Computed values

v2-sregTM gives Y3Sc3AsTe5 (Cm) a DOS within ~0.4 eV of EF of 0.516 states/eV per atom.

r2SCAN predicts that InCuO (#166) (remark: doubtful: the average over energy may be far from the value at the Fermi level itself, and can even change the other way) has a DOS within ~0.4 eV of EF of 0.204 states/eV per atom.

HSE06+D3(BJ) gives ZrNbSn2Se8 (#6) (at the lattice parameters of ZrNbSn2S8) a DOS within ~0.4 eV of EF of 0.160 states/eV per atom.

LDA (VWN) predicts that ordered Zr0.5Ti0.5AsSe (#44) has a DOS within ~0.4 eV of EF of 0.235 states/eV per atom.

TPSS predicts that NiPdPb2O8 (#44) (remark: doubtful: the average over energy may be far from the value at the Fermi level itself, and can even change the other way) has a DOS within ~0.4 eV of EF of 0.422 states/eV per atom.

PBEsol gives Fe9Al8In4 (P1) (+1.5% biaxial strain in the (100) plane) a DOS within ~0.4 eV of EF of 0.627 states/eV per atom, a spin polarization near the Fermi level of -38.00 %, a largest single-site spin moment (m_max) of 2.131 μ_B, a strain energy per atom of 4.860 meV/atom and a mean in-plane stress σ∥ (positive = tensile) of 3.454 GPa.

LDA gives MgNi2Ga (#221) a DOS within ~0.4 eV of EF of 0.547 states/eV per atom.

BEEF-vdW predicts that TaNbMn (#74) (ferromagnetic order) has a DOS within ~0.4 eV of EF of 0.948 states/eV per atom, a spin polarization near the Fermi level of 13.92 % and a largest single-site spin moment (m_max) of 0.942 μ_B.

TASK gives LuTi3C3 (Cc) a DOS within ~0.4 eV of EF of 0.527 states/eV per atom.

optB88-vdW predicts that orthorhombic LaTiO3 (#62) (shear strain of +6.75% between the [010] and [001] directions) has a DOS within ~0.4 eV of EF of 0.478 states/eV per atom.

HSE06 predicts that Ge7Si2C3 (#156) has a DOS within ~0.4 eV of EF of 0.099 states/eV per atom.

PBEsol predicts that LaYRh2In4 (#12) (1.5 GPa) has a DOS within ~0.4 eV of EF of 0.506 states/eV per atom.

r2SCAN-L predicts that Nb7Ni6 (#166) has a DOS within ~0.4 eV of EF of 1.041 states/eV per atom.

r2SCAN gives Ta8Ru3Zn (P4/mmm) a DOS within ~0.4 eV of EF of 0.716 states/eV per atom, a Voigt–Reuss–Hill shear modulus of 51.31 GPa, a VRH Young's modulus of 143.3 GPa, a second-order elastic constant C11 of 279.9 GPa, a second-order elastic constant C12 of 266.1 GPa and a second-order elastic constant C13 of 171.5 GPa.

LDA predicts that Ta5S8 (#12) has a DOS within ~0.4 eV of EF of 0.362 states/eV per atom.

PBEsol predicts that TaCo5 (#65) (ferromagnetic order) has a DOS within ~0.4 eV of EF of 1.136 states/eV per atom, a spin polarization near the Fermi level of -33.38 % and a largest single-site spin moment (m_max) of 1.180 μ_B.

SOGGA11 gives Ga2CrTeO8 (#65) a DOS within ~0.4 eV of EF of 0.181 states/eV per atom, a spin polarization near the Fermi level of 97.53 % and a largest single-site spin moment (m_max) of 1.983 μ_B.

r2SCAN predicts that BaSrZrTaO6 (P4/nmm) (+0.75% shear strain between [001] and [110]) has a DOS within ~0.4 eV of EF of 0.197 states/eV per atom, a strain energy per atom of 0.179 meV/atom and a shear stress τ of 0.537 GPa.

TASK gives Cr5B3 (#140) (shear strain of +3.38% between the [001] and [100] directions) a DOS within ~0.4 eV of EF of 0.733 states/eV per atom.

rev-vdW-DF2 predicts that MnPtSe3S (#6) (↑↑↓) has a DOS within ~0.4 eV of EF of 0.455 states/eV per atom, a spin polarization near the Fermi level of -14.02 %, a largest single-site spin moment (m_max) of 2.743 μ_B and an energy relative to the solution from a ferromagnetic initial guess of -12.12 meV per Mn atom.

BLYP gives HfCoSi (#62) (+2.4% equibiaxial strain in (001)) a DOS within ~0.4 eV of EF of 0.694 states/eV per atom.

MS1 gives Ti5Co2 (C2/c) (at 15 GPa) (remark: doubtful: the average over energy may be far from the value at the Fermi level itself, and can even change the other way) a DOS within ~0.4 eV of EF of 0.949 states/eV per atom.

r2SCAN predicts that TiAl2 (#141) (ε_biax = +1.5% in the (001) plane, all other strains zero) has a DOS within ~0.4 eV of EF of 0.427 states/eV per atom, a strain energy per atom of 5.793 meV/atom and a mean in-plane stress σ∥ (positive = tensile) of 4.022 GPa.

r2SCAN gives ordered Ti4Si0.5Ge0.5C2S (#44) (8 GPa) a DOS within ~0.4 eV of EF of 0.338 states/eV per atom.

r2SCAN gives Zr4V2Ge5 (Ibam) a DOS within ~0.4 eV of EF of 0.527 states/eV per atom.

SCAN+rVV10 predicts that Ir21B6Sn2 (#225) (5 GPa) has a DOS within ~0.4 eV of EF of 0.583 states/eV per atom.

LDA gives C12H12Br4CuN2 (#2) (remark: doubtful: a missing or small moment may come from starting with too little spin, or none) a DOS within ~0.4 eV of EF of 0.088 states/eV per atom.

r2SCAN predicts that Ir2Bi5O12 (#12) (shear strain of +1.5% between the [001] and [010] directions) has a DOS within ~0.4 eV of EF of 0.296 states/eV per atom, a strain energy per atom of 0.441 meV/atom and a shear stress τ of 0.653 GPa.

SCAN gives Ni2Pd4Cu3Sn3 (#156) (2 GPa) a DOS within ~0.4 eV of EF of 0.455 states/eV per atom.

rev-vdW-DF2 predicts that C10H6F2AuI4N2 (#2) (remark: doubtful: the average over energy may be far from the value at the Fermi level itself, and can even change the other way) has a DOS within ~0.4 eV of EF of 0.109 states/eV per atom.

BEEF-vdW predicts that Mo4Ru2NiAl9 (P4mm) (on the lattice of Ti4Ru2NiAl9) has a DOS within ~0.4 eV of EF of 0.918 states/eV per atom.

HSE06 gives W2MoCo2Ni7 (#12) a DOS within ~0.4 eV of EF of 0.615 states/eV per atom.